YAl3N4 (space group Cm), interstitial Ag, an ordered alloy by r2SCAN meta-GGA (remark: the guest may have taken a host atom's site; this charge state isn't settled) -> dNN(Ag–N) at q = -2 2.35 Å, dNN(Ag–N) at q = -3 2.41 Å